{"compound": "wurtzite AlN", "space_group": "P63mc", "system": "Zr on Al's site next to interstitial H, charge 0", "method": "DFT (r2SCAN)", "remark": "such values missed their lab check, which had only other elements", "ΔEB(Al 2p) w.r.t. perfect bulk (initial-state approx., 1 atom, 5.3 Å from defect center) [eV]": 0.27}
{"compound": "α-Al2O3", "space_group": "R-3c, #167", "system": "pair made of substitutional Ga on the Al site and substitutional Y on the Al site, in the q = -2 charge state", "method": "DFT (r2SCAN)", "remark": "such values missed their lab check, which had only other elements", "initial-state Al 2p core-level shift (CLS) in binding energy vs. pristine bulk, mean over 3 atoms 2.9 Å from the defect centre [eV]": -0.95, "initial-state Al 2p core-level shift (CLS) in binding energy vs. pristine bulk, mean over 3 atoms 3.1 Å from the defect centre [eV]": -1.13}
{"compound": "zinc-blende AlAs", "space_group": "F-43m", "system": "O on As's site next to a vacancy of Al, charge -2", "method": "DFT (r2SCAN)", "remark": "such values missed their lab check, which had only other elements; one k-point can split like atoms by about 0.3 eV", "initial-state Al 2p core-level shift (CLS) in binding energy vs. pristine bulk, mean over 3 atoms 2.6 Å from the defect centre [eV]": 0.33, "initial-state Al 2p core-level shift (CLS) in binding energy vs. pristine bulk, mean over 5 atoms 4.2 Å from the defect centre [eV]": -0.81}